First-principles data

1. TiNiPtAl (F-43m), at 8 GPa: LDA (VWN) DOS near EF (about ±0.2 eV) 0.834 states/eV per atom, mean Fermi velocity ⟨vF⟩ 2.927 10⁵ m/s
2. YNi4Ga (Cmmm), on the lattice of YNi4Si: DFT (LDA) DOS near EF (about ±0.2 eV) 0.480 states/eV per atom
3. PdAgN2 (P63/mmc): DFT-PBEsol DOS near EF (about ±0.2 eV) 0.810 states/eV per atom, VRH shear modulus G 43.86 GPa, E_VRH 121.6 GPa, elastic constant C11 215.3 GPa, elastic constant C12 136.4 GPa, elastic constant C13 134.7 GPa
4. ordered V3Mo0.5W1.5 (Amm2): HISS DOS near EF (about ±0.2 eV) 0.755 states/eV per atom